First-principles data

Im-3m Mo(110)/P42/mnm CoF2(100) stack; r²SCAN+rVV10 (remark: this method failed a lab check: work of separation); interface separation energy 1.90 J/m^2
Im-3m Li(110)/P63/m Nb3Se4(10-10) stack; r²SCAN+rVV10; interface separation energy 1.66 J/m^2; minimum interfacial distance 2.51 Å; ΔΦ (Li relative to Nb3Se4) -1.75 eV
Ag(111)/ZnAl2O4(001) (spinel type); r²SCAN+rVV10 (remark: this method failed a lab check: a work of adhesion's change between two substrates); work of interfacial separation per unit area 0.710 J/m^2; adhesion energy Wad (capped at twice the metal's surface energy) 0.712 J/m^2; Young's contact angle 115 deg
P63mc BeO(11-20)/F-43m ScPtSb(110) stack; r²SCAN+rVV10; interface separation energy 0.535 J/m^2; minimum interfacial distance 2.41 Å; potential step due to the interface dipole -0.595 eV